DFT results

| Compound | Case | Method | Remark | Result |
|---|---|---|---|---|
| amorphous In-Ga oxide (In:Ga = 1:5) | O atom (bonded to 3 Ga; 2.83 Å from the defect) at an O vacancy holding two H (charge 0; as two H on metals; the missing O was bonded to 3 Ga; nearest metals Ga at 2.0 Å, Ga at 2.1 Å, Ga at 2.5 Å, Ga at 3.4 Å and In at 3.5 Å) | LAK on r2SCAN geometries | such values missed their lab check; a learned potential made the glass | C_Q(¹⁷O) 4.58 MHz |
| amorphous In-Ga-Zn oxide (In:Ga:Zn = 2:1:3) | O atom (neighbours Ga at 1.84 Å (which has 5 O), Zn at 1.88 Å (4 O), Zn at 1.94 Å (4 O); 2.76 Å from the defect) at an O vacancy holding one H (charge +1; as H on metal; the missing O was bonded to 1 In, 1 Ga and 1 Zn; nearest metals Zn at 1.9 Å, In at 2.2 Å, In at 3.0 Å, Zn at 3.1 Å and Zn at 3.1 Å) | LAK on r2SCAN geometries | such values missed their lab check; a learned potential made the glass; includes a lasting rearrangement of the glass | C_Q(¹⁷O) 2.28 MHz; η_Q 0.33 |
| In-Ga-Zn oxide (amorphous, 1:3:6 metal atomic ratio) | O atom (bonded to 4 Zn; 3.72 Å from the defect) at an O vacancy holding one H (charge +1; as H on metal; the missing O was bonded to 2 Ga and 1 Zn; nearest metals Ga at 1.8 Å, Ga at 1.8 Å, Zn at 2.6 Å, Zn at 3.2 Å and Ga at 3.4 Å) | r2SCAN | such values missed their lab check; a learned potential made the glass | C_Q(¹⁷O) 1.32 MHz; η_Q 0.73 |
| amorphous In2O3 | O atom (bonded to 4 In at 2.13 to 2.24 Å), defect-free, quenched sample 6 | r2SCAN | such values missed their lab check; a learned potential made the glass | C_Q(¹⁷O) -3.07 MHz; η_Q 0.35 |